Simulation summary

crystal, space group, theory, cell volume per atom [Å3/atom]
MgHg2SeTe2, "P3m1, trigonal", PET-MAD-S 1.6 (machine-learned potential), 32.8